Computed values

We ran r2SCAN meta-GGA on CrFeAl2 in Fm-3m, No. 225 and found that its ρ_calc is 5.23 g/cm3, its signed distance to the hull of all other phases (positive above) is 49 meV/atom, its cohesive energy E_c is 4.02 eV/atom and its density of states at the Fermi level is 0.44 per eV per atom.